Computed values

* aqueous [V(NH3)(OH)(H2O)4]²⁺, octahedral, triplet: B3LYP-D4/C-PCM with 12 explicit outer waters average bond distance between vanadium and ammine nitrogen 2.135 Å, average V–O distance to the hydroxo ligands 1.886 Å, average vanadium–water bond length 2.074 Å, number of hydrogen bonds donated to outer-sphere water molecules 10, number of H-bonds accepted from outer-shell waters 3